Calculated properties

pristine monoclinic HfO₂(1̄11), C atom (bonded to 3 H and N; one of 5 alike) of intact adsorbed HfCp(NMe2)3, θ = 0.76 nm⁻² by HSE06 ΔSCF on r2SCAN+rVV10 geometries (remark: not checked against measurements) → C 1s core-level shift relative to C bonded to 3 H and one N in gas-phase CpHf(NMe2)3 -0.54 eV